4H-silicon carbide in P6_3mc, Cu interstitial, 4H polytype, charge +1, atom: Si with 4 C at 1.85 to 1.99 Å and 1 Cu at 2.30 Å, 2.3 Å from the defect by r2SCAN -> Bader charge of Si (ground state) 2.73 e, change in the Bader charge of Si (from the perfect crystal) -0.04 e
TiC in Fm-3m, Si migration by the vacancy mechanism, on Ti's site, paired with a vacancy of Ti by r2SCAN -> Bader charge of Si (at the transition state) 2.13 e, magnetic moment of Si (at the transition state) 0.0 μB, relaxation volume (at the transition state) 2.9 Å³, shortest Si-C distance (at the transition state) 1.89 Å
bare, unpassivated (110) RuAl, Si atom (in C2H6FSi; bonded to F and 2 C, and to Ru of the surface) of reacted SiMe3F (split into C2H6FSi (on Ru) and CH3 (on Ru)), adsorbed at an areal density of 1.00/nm² by r2SCAN on r2SCAN+rVV10 geometries (remark: other products may be lower) -> Bader charge of Si (ground state) 2.23 e, Bader charge of Si (with the core hole, counting its charge) 1.49 e, adsorbate's gain of Bader electrons with the core hole (which overstates the charge transfer) 0.97
beta-silicon nitride, S substitutional on N, charge q = +1, host site N (CN 3, d(N–Si) = 1.73 Å) by r2SCAN -> Bader charge of Si (mean over 3 atoms 2.1 Å from the defect's centre) 3.03 e, Bader charge of N (mean over 5 atoms 2.9 Å from the defect's centre) -2.31 e, Bader charge of N (mean over 6 atoms 3.0 Å from the defect's centre) -2.31 e, Bader charge of Si (one atom 3.4 Å from the defect's centre) 3.08 e
bare CoSi2(111), ending in a Si-Co-Si trilayer, surface Si atom (bonded to 3 Co and Si, and to N of the adsorbate; level with the adsorbate-free surface's top heavy atom) beside intact adsorbed Sn(NMe2)4, coverage 0.91 per nm² by r2SCAN on r2SCAN+rVV10 geometries (remark: partly dissociated, with a bond stretched by over 18%; at best metastable, as a reacted form is lower) -> Bader charge of Si (ground state) 0.89 e, Bader charge of Si (with the core hole, counting its charge) 0.05 e
α-quartz silica in P3_221, F substitutional on O adjacent to a B substitutional on Si, in the q = 0 charge state by r2SCAN -> Bader charge of Si (mean over 2 atoms 3.3 Å from the defect's centre) 3.23 e, Bader charge of O (one atom 3.4 Å from the defect's centre) -1.61 e, Bader charge of O (one atom 3.6 Å from the defect's centre) -1.61 e, Bader charge of O (mean over 2 atoms 3.8 Å from the defect's centre) -1.62 e, Bader charge of O (one atom 3.9 Å from the defect's centre) -1.62 e, Bader charge of O (one atom 4.2 Å from the defect's centre) -1.62 e
clean NiSi(010) (Pnma setting, b the shortest axis), surface Si atom (bonded to 4 Ni and Si, and to Si of the adsorbate; 0.1 Å above the adsorbate-free surface's top heavy atom) beside reacted SiMe2Cl2 (split into C2H6ClSi (on Ni and Si) and Cl (on Si)), adsorbed at an areal density of 0.89/nm² by r2SCAN on r2SCAN+rVV10 geometries (remark: the thin slab distorts; the surface is metastable, as it has a lower form; other products may be lower) -> Bader charge of Si (ground state) 0.27 e, Bader charge of Si (with the core hole, counting its charge) -0.82 e
unpassivated silicon (100) in the p(2×2) tilted-dimer structure, Si atom (bonded to 2 H and 2 I) of intact adsorbed SiH2I2, adsorbed at an areal density of 0.85/nm² by r2SCAN on r2SCAN+rVV10 geometries (remark: at best metastable, as a reacted form is lower; less sure, as electrons probably drifted into a level that the hole pulls down) -> Bader charge of Si (with the core hole, counting its charge) 0.96 e, adsorbate's gain of Bader electrons with the core hole (which overstates the charge transfer) 0.39
hydroxylated (-111) face of monoclinic-phase HfO2 bearing 2.3 terminal and 2.3 bridging OH groups per square nanometer, Si atom (bonded to O and 3 C) of intact adsorbed SiMe3(OMe), adsorbed at an areal density of 0.76/nm² by r2SCAN on r2SCAN+rVV10 geometries (remark: at best metastable, as a reacted form is lower) -> Bader charge of Si (ground state) 2.88 e, Bader charge of Si (with the core hole, counting its charge) 2.10 e, adsorbate's gain of Bader electrons with the core hole (which overstates the charge transfer) 0.11
gallium phosphide (GaP) in F-43m, Si_Ga at the ISF on the (111) plane, in the q = +1 charge state by r2SCAN (VASP) -> Bader charge of Si (on the site nearest the fault plane) 1.9 e, shortest Si-P distance (on the site nearest the fault plane) 2.284 Å, displacement of Si off its site (on the site nearest the fault plane) 0.01 Å, Bader charge of Si (far from the fault) 1.9 e, shortest Si-P distance (far from the fault) 2.284 Å, displacement of Si off its site (far from the fault) 0.00 Å
Si0.5Ge0.5(100)-(2×1), with one H on each dimer atom, surface Si atom (bonded to Si and Ge, and to 2 F of the adsorbate; 0.6 Å below the adsorbate-free surface's top heavy atom) beside reacted ClF3 (split into Cl (on Si) and 3 × F (on Si)), coverage 0.82 per nm² by r2SCAN on r2SCAN+rVV10 geometries (remark: one random arrangement of the alloy; other products may be lower) -> Bader charge of Si (ground state) 1.68 e, Bader charge of Si (with the core hole, counting its charge) 1.19 e
clean C54 TiSi2(001) surface, Si atom (bonded to 3 H and N; one of 2 alike) of intact adsorbed trisilylamine, adsorbed at an areal density of 0.64/nm² by r2SCAN on r2SCAN+rVV10 geometries (remark: the thin slab distorts; the surface is metastable, as it has a lower form; at best metastable, as a reacted form is lower; a bond of the surface opens) -> Bader charge of Si (ground state) 2.72 e, Bader charge of Si (with the core hole, counting its charge) 1.93 e, adsorbate's gain of Bader electrons with the core hole (which overstates the charge transfer) 0.61
zircon-type hafnium silicate, H interstitial, charge +1, atom: Si with 4 O at 1.60 to 1.71 Å, 2.2 Å from the defect by r2SCAN -> Bader charge of Si (ground state) 3.18 e, change in the Bader charge of Si (from the perfect crystal) -0.01 e
bare Mo(110), Si atom (bonded to 3 H and N, and to 3 Mo of the surface) of intact adsorbed SiH3(NiPr2), coverage 0.89 per nm² by r2SCAN on r2SCAN+rVV10 geometries (remark: at best metastable, as a reacted form is lower) -> Bader charge of Si (ground state) 1.85 e, Bader charge of Si (with the core hole, counting its charge) 0.93 e, adsorbate's gain of Bader electrons with the core hole (which overstates the charge transfer) 0.96
non-crystalline Al2O3 carrying 7.2 OH per nm² of surface, Si atom (bonded to O and 3 C) of intact adsorbed SiMe3(OH), adsorbed at an areal density of 0.90/nm² by r2SCAN on r2SCAN+rVV10 geometries (remark: one small patch, and a learned potential made the glass; the surface is metastable, as it has a lower form) -> Bader charge of Si (ground state) 2.90 e, Bader charge of Si (with the core hole, counting its charge) 2.17 e, adsorbate's gain of Bader electrons with the core hole (which overstates the charge transfer) 0.09
gaseous trichloro(propyl)silane (Si(nPr)Cl3), Si atom (bonded to C and 3 Cl), molecule in isolation by r2SCAN on r2SCAN+rVV10 geometries -> Bader charge of Si (ground state) 2.85 e, Bader charge of Si (with the core hole, counting its charge) 2.11 e